BiNbO4 in Cmcm, on the lattice of BiVO4 / HSE06 hybrid DFT / median energy of optical transitions 8.191 eV
trigonal SiC (carborundum) in P3m1, shear strain of +0.75% between the [11-20] and [0001] directions / HSE06+BSE / median energy of optical transitions 7.240 eV
orthorhombic LaLu2TaO7 (lanthanum lutetium tantalum oxide) in Cmcm, +0.75% equibiaxial strain in (001) / DFT (PBEsol) / median energy of optical transitions 8.313 eV / strain energy Es 1.211 meV/atom / avg. in-plane stress (+ = tension) 2.269 GPa
trigonal AgRbSiCl6 in P312, under 1 GPa / DFT (PBEsol) / median energy of optical transitions 9.057 eV
ZrSn4S4Se6 in P3m1 / rev-vdW-DF2 / median energy of optical transitions 3.651 eV / hole effective mass mh* harmonically averaged over directions 0.650 m0
monoclinic BiScNa2Se2S2 in P2/m / DFT-LDA / median energy of optical transitions 3.978 eV
monoclinic PdGeTe3 in C2/m / SCAN / median energy of optical transitions 2.257 eV
monoclinic CdGeZn2O4 in P2/m, at the lattice parameters of CdSnZn2O4 / DFT (PBEsol) / median energy of optical transitions 4.547 eV
tetragonal TeO2H2 in P4/mmm, at the lattice parameters of TeO2F2 / HSE06+BSE / median energy of optical transitions 7.975 eV
trigonal YLuN2 (yttrium lutetium nitride) in P-3m1, under 4 GPa / r2SCAN meta-GGA / median energy of optical transitions 3.879 eV
cubic Ti4Rh4Bi3As (titanium rhodium bismuth arsenide) in P-43m / DFT (PBEsol) / median energy of optical transitions 2.472 eV
monoclinic Ta2O5 (ditantalum pentoxide) in C2/m, under 3 GPa / r2SCAN meta-GGA / median energy of optical transitions 7.361 eV
Ruddlesden-Popper ZrBa2O4 in I4/mmm, +3% [001] uniaxial strain / OFR2 / median energy of optical transitions 8.030 eV / strain energy Es 6.963 meV/atom / uniaxial stress (+ tensile, − compressive) 4.465 GPa
Ga2AlN2P in Imm2, -0.5% biaxial strain in the (010) plane / DFT (PBEsol) / median energy of optical transitions 5.570 eV / strain energy Es 0.637 meV/atom / avg. in-plane stress (+ = tension) -1.418 GPa
cubic antiperovskite Ca3GeO in Pm-3m, +3% biaxial strain in the (001) plane, other dimensions held / r2SCAN meta-GGA (remark: doubtful) / median energy of optical transitions 2.312 eV
orthorhombic CdTiO3 (cadmium metatitanate) in Pnma, +0.8% [001] uniaxial strain / DFT (PBEsol) / median energy of optical transitions 4.654 eV / strain energy Es 0.469 meV/atom / uniaxial stress (+ tensile, − compressive) 1.893 GPa
rhombohedral AgBiSe2 in R-3m / DFT-LDA / median energy of optical transitions 2.165 eV
rhombohedral PtN2O2 in R-3m, -1.2% [1-100] uniaxial strain / r2SCAN+D3(BJ) / median energy of optical transitions 5.543 eV / strain energy Es 1.302 meV/atom / uniaxial stress (+ tensile, − compressive) -2.303 GPa
CsMgZn3As3 in Pmm2, on the lattice of CsCdZn3As3 / HSE06+BSE / median energy of optical transitions 3.719 eV
Li3N in Cmcm / mBJ / median energy of optical transitions 7.375 eV
cubic Ga6Sr4O12S in I-43m / r2SCAN meta-GGA / median energy of optical transitions 9.376 eV
chalcopyrite CuBSe2, (001) plane strained biaxially by -4.5%, remaining dimensions unchanged / SOGGA11 / median energy of optical transitions 4.602 eV / strain energy Es 56.66 meV/atom / avg. in-plane stress (+ = tension) -13.04 GPa
HfO3 in Cmcm / rev-vdW-DF2 / median energy of optical transitions 9.117 eV
trigonal YLuAl2O6 (yttrium lutetium aluminum oxide) in P-3m1 / SCAN / median energy of optical transitions 11.08 eV
trigonal Zn7PbS7Se in P3m1 / SCAN / median energy of optical transitions 5.984 eV
Ca2Si3O8 in C2/m / DFT (PBEsol) / median energy of optical transitions 11.79 eV
monoclinic TeSe3O8 in Pm / rev-vdW-DF2 / median energy of optical transitions 6.099 eV
Na2LiAu3C6 in R32 / HSE06+BSE / median energy of optical transitions 4.679 eV
ZnHg2S3 in Cc / DFT (PBEsol) / median energy of optical transitions 3.571 eV
orthorhombic InB3N2P2 in Pmm2, +3% equibiaxial strain in (010) / mBJ / median energy of optical transitions 2.665 eV
orthorhombic N (elemental nitrogen) in C2221, under 1.5 GPa / HSE06+BSE / median energy of optical transitions 12.52 eV
rhombohedral KTlBa2Br6 (potassium thallium barium bromide) in R3 / DFT (PBEsol) / median energy of optical transitions 7.201 eV